First-principles data

Compound	Space group	System	Functional	Result	lab value
Mn1 O6 Zn5	P3m1	Ga dopant on a Zn site (site 4 of 5), doped with 6.67% gallium	PBE	lattice parameter a 3.301 angstrom; c lattice constant 16.05 angstrom; average distance from the dopant site to its 4 nearest neighbors 1.912 angstrom; change in cell volume per atom 0.682 %	-
ordered Sc$_{0.6}$In$_{0.4}$N	C2/m	-	PBE	lattice parameter a 10.77 angstrom; b-axis lattice constant 3.255 angstrom; c lattice constant 7.924 angstrom	-
Hf1 O8 Si2 Sn1	I$\bar{4}$m2	Ge dopant on a Sn site, on 1 of 4 sublattice sites	PBE	lattice parameter a 6.567 angstrom; c lattice constant 6.084 angstrom; average distance from the dopant site to its 8 nearest neighbors 2.195 angstrom; change in cell volume per atom -1.130 %	-
GeSi5	Imm2	-	PBE	lattice parameter a 3.903 angstrom; b-axis lattice constant 11.71 angstrom; c lattice constant 5.519 angstrom	-
cubic KTaO$_3$	-	N dopant on an O site, doped with 8.33% nitrogen	r2SCAN	lattice parameter a 4.006 angstrom; average distance from the dopant site to its 2 nearest neighbors 2.031 angstrom; change in cell volume per atom 1.201 %	-
cubic TiH$_2$	-	vanadium dopant on a Ti site, on 1 of 8 sublattice sites	PBE	lattice parameter a 4.396 angstrom; average distance from the dopant site to its 8 nearest neighbors 1.853 angstrom; change in cell volume per atom -1.773 %	-
Se1 Sn1 Te1	-	freestanding sheet	PBEsol	lattice parameter a 3.905 angstrom; thickness between the outermost atoms 3.393 angstrom	-
β-InSe	-	-	r2SCAN+D3(BJ)	lattice parameter a 4.022 angstrom; c lattice constant 16.95 angstrom	a = 4, c = 16.62 Å (β, exfoliated flakes, X-ray diffraction)
Nb6CN2	P-3m1	-	PBEsol	lattice parameter a 3.114 angstrom; c lattice constant 14.51 angstrom	-
O3-NaRhO$_2$	-	Pt dopant on a Rh site, +0.75% biaxial strain in the (0001) plane, 1/7 doping	PBEsol	lattice parameter a 3.145 angstrom; c lattice constant 15.23 angstrom; average distance from the dopant site to its 6 nearest neighbors 2.118 angstrom; change in cell volume per atom 0.644 %	-
Al4 Ta1 Ti1	P2/m	-	LDA	lattice parameter a 6.345 angstrom; b-axis lattice constant 3.930 angstrom; c lattice constant 7.749 angstrom; calculated density 6.075 g/cm³; mean nearest-neighbor separation 2.685 angstrom; conventional unit-cell parameter β 107.7 deg	-
Bi2 Fe1 O6 Sc1	R3	-	PBEsol	lattice parameter a 5.644 angstrom; c lattice constant 14.07 angstrom; calculated density 7.891 g/cm³; mean nearest-neighbor separation 2.060 angstrom; average distance between Bi and its 6 nearest neighbours 2.385 angstrom	-
In1 Sb1 Se1 Te2	R3m	-	PBE+D3(BJ)	lattice parameter a 4.188 angstrom; c lattice constant 28.61 angstrom; calculated density 6.542 g/cm³; mean nearest-neighbor separation 2.928 angstrom; mean layer spacing 9.538 angstrom	-
Ge2 N4 Si1	Cc	-	PBEsol	lattice parameter a 6.728 angstrom; b-axis lattice constant 9.447 angstrom; c lattice constant 5.786 angstrom	-
C1 N2 Nb2 W1	P3m1	P dopant on a N site (next to 6 Nb), on 1 of 8 sublattice sites	PBEsol	lattice parameter a 2.958 angstrom; c lattice constant 8.682 angstrom; average distance from the dopant site to its 6 nearest neighbors 2.336 angstrom; change in cell volume per atom 3.876 %	-
C15 CaAl2	Fd-3m	Sn substituting for Al, 1 in 16	r2SCAN	lattice parameter a 8.025 angstrom; average distance from the dopant site to its 6 nearest neighbors 2.931 angstrom; change in cell volume per atom 1.458 %	-